Simulation summary

formula, case, theory, remark, isotropic ¹¹B hyperfine coupling constant [MHz], ¹¹B anisotropic hyperfine constant b (A∥ = a + 2b) [MHz]
h-boron nitride, "pair made of antisite B on the N sublattice and a Mg-for-B substitution, at the measured lattice, charge 0, spin 1/2, about C1 symmetry, nucleus: B with 2 B at 1.60 to 1.61 Å, part of the defect and with the most spin", HSE06, in a test radical the isotropic part was over 25% off the all-electron value, 151, 32.1